Computed values

- CsTa18Nb4S4 (P4/mmm): r2SCAN meta-GGA K0 101 GPa
- KLaZn2Sb2O (P4/nmm): r2SCAN+rVV10 enthalpy of formation -1.29 eV/atom
- rhombohedral diindium trioxide: HSE06 hybrid DFT enthalpy of formation -1.61 eV/atom [observed: formation enthalpy = -925.92 kJ/mol (α, 298 K)]
- Cs2K2MgIn2As4 (Pbcm): r2SCAN+rVV10 K0 23 GPa
- K8Tl3Nb2O6F9 (I4/mmm): r2SCAN meta-GGA r2SCAN electronic dielectric constant 3.01
- monoclinic palladium diselenide: r2SCAN+rVV10 magnetic moment 0.00 μB/atom
- Ni2FeSbO6 (R3): r2SCAN meta-GGA spin-spiral energy gain over the lowest collinear state 0.0 meV per magnetic atom, spin-spiral twist rate q 0 ° per nm, angle away from parallel or antiparallel alignment for the spiral's nearest rotating spins 0.00 deg, fraction of the spin-twist energy cost canceled by competing exchange interactions 5 %
- Hf2MoAl3 (R-3m): r2SCAN meta-GGA K0 147 GPa